Compound  Case  Method  Ground-state QTAIM charge of Hf [e]  Hf Bader charge (core-hole state, incl. hole charge) [e]  Adsorbate Bader electron gain in the core-hole state (overstates charge transfer)
hydroxyl-covered monoclinic HfO2(-111) with OH densities of 2.3 nm⁻² (terminal) and 2.3 nm⁻² (bridging)  Hf atom (bonded to 10 C and 2 Cl, and to O of the surface) of intact adsorbed HfCp2Cl2, surface coverage 0.76 nm⁻²  r2SCAN on r2SCAN+rVV10 geometries  2.27  2.16  0.18